{"compound": "orthorhombic CdPdO2", "space_group": "Pmna", "system": "(110)-oriented surface, 3.5 Å slab", "method": "r²SCAN", "remark": "doubtful: it includes the strain energy of another functional's geometry", "surface energy [J m⁻²]": 1.04}
{"compound": "rhombohedral Ga3Al2Sb5", "space_group": "R3m", "system": "(11-20)-oriented surface, 4.4 Å slab", "method": "LDA", "remark": "doubtful: it includes the strain energy of another functional's geometry", "surface energy [J m⁻²]": 0.55}
{"compound": "β-Sn3N4", "system": "(0001)-oriented surface, 6.9 Å slab", "method": "SevenNet-0 (machine-learned potential)", "surface energy [J m⁻²]": 1.39}
{"compound": "rhombohedral ZnSiN2", "space_group": "R-3m", "system": "(11-20)-oriented surface, 5.7 Å slab", "method": "PBE", "surface energy [J m⁻²]": 1.17}
{"compound": "ZrO2", "space_group": "Pca21", "system": "(100) surface, 5.3 Å film", "method": "PBE", "remark": "doubtful: it includes the strain energy of another functional's geometry", "surface energy [J m⁻²]": 1.08, "experimental value": "ZrO2 (monoclinic, P21/c): mean surface energy = 1.9 J/m² (surface enthalpy, derived from calorimetric data)"}
{"compound": "orthorhombic TiMoSi4", "space_group": "F222", "system": "(110)-oriented surface, 6.1 Å slab", "method": "PBE", "surface energy [J m⁻²]": 2.29}
{"compound": "orthorhombic Cu2GeSe3", "space_group": "Imm2", "system": "(010) surface, 5.9 Å film", "method": "PET-MAD-S 1.6 (machine-learned potential)", "surface energy [J m⁻²]": 0.31}
{"compound": "zincblende AlN", "system": "(110)-oriented surface, 4.6 Å slab", "method": "PBEsol", "surface energy [J m⁻²]": 2.53}
{"compound": "anatase-type SnO2", "system": "(001)-oriented surface, 10.4 Å slab", "method": "SevenNet-0 (machine-learned potential)", "surface energy [J m⁻²]": 1.30}
{"compound": "hexagonal ThNiIn", "space_group": "P-62m", "system": "(10-10)-oriented surface, 18.8 Å slab", "method": "PBEsol", "surface energy [J m⁻²]": 1.57}
{"compound": "Mo", "system": "(110)-oriented surface, 8.9 Å slab", "method": "MACE-MPA-0 (machine-learned potential)", "surface energy [J m⁻²]": 2.75, "experimental value": "Mo (bcc, Im-3m): mean surface energy = 2.2 J/m²"}
{"compound": "MgZnO2", "space_group": "P3m1", "system": "(11-20) surface, 4.9 Å film", "method": "rigid-ion Morse (force field)", "surface energy [J m⁻²]": 1.27}
{"compound": "tetragonal ZnGa2S4", "space_group": "I-42m", "system": "(101)-oriented surface, 18.6 Å slab", "method": "PBE", "remark": "doubtful: it includes the strain energy of another functional's geometry", "surface energy [J m⁻²]": 0.54}
{"compound": "D019 Ti3In", "space_group": "P63/mmc", "system": "(0001) surface, 4.7 Å film", "method": "PBEsol", "surface energy [J m⁻²]": 1.80}
{"compound": "AlGa3N4", "space_group": "Cm", "system": "(010) surface, 4.7 Å film", "method": "PBEsol", "surface energy [J m⁻²]": 2.10}
{"compound": "In2BrI", "space_group": "Amm2", "system": "(010) surface, 11.6 Å film", "method": "PET-OMat-S (machine-learned potential)", "surface energy [J m⁻²]": 0.11}
{"compound": "tetragonal Nb2VCN2", "space_group": "I4/mmm", "system": "(110)-oriented surface, 6.5 Å slab", "method": "r²SCAN", "surface energy [J m⁻²]": 1.52}
{"compound": "tetragonal Ta4RuNi", "space_group": "I422", "system": "(100)-oriented surface, 9.4 Å slab", "method": "PBE", "surface energy [J m⁻²]": 2.70}
{"compound": "rock-salt AlAs", "space_group": "Fm-3m", "system": "(001) surface, 10.6 Å film", "method": "PET-OMAD-S (machine-learned potential)", "surface energy [J m⁻²]": 0.44}
{"compound": "hexagonal ZrWC2", "space_group": "P-6m2", "system": "(11-20)-oriented surface, 9.3 Å slab", "method": "PBEsol", "surface energy [J m⁻²]": 3.59}
{"compound": "CsCl-type RuAl", "system": "(110)-oriented surface, 8.5 Å slab", "method": "PBE", "surface energy [J m⁻²]": 2.22}
{"compound": "tetragonal LiMnAsO4", "space_group": "I-4", "system": "(100)-oriented surface, 10.0 Å slab", "method": "PET-OMat-S (machine-learned potential)", "surface energy [J m⁻²]": 0.57}
{"compound": "4H-Ag", "space_group": "P63/mmc", "system": "(0001) surface, 12.1 Å film", "method": "EAM (force field)", "surface energy [J m⁻²]": 0.62, "experimental value": "Ag (Fm-3m): mean surface energy = 1.1 J/m²"}
{"compound": "orthorhombic SnGeO4", "space_group": "Cmmm", "system": "(010)-oriented surface, 13.1 Å slab", "method": "SevenNet-l3i5 (machine-learned potential)", "surface energy [J m⁻²]": 0.93}